Computed values

ferrous titanate (space group Cmcm) by r2SCAN+U -> largest spin moment within a sphere 3.27 μB; vs observed: FeTiO3 (R-3): ordered moment = 4 μB (for Fe, approximate, neutron diffraction)